Simulation summary

monoclinic Co1 O4 V1 (space group C2/m), vanadium-site Ti, 1 out of 6 / HSE / energy of substitution -0.05 eV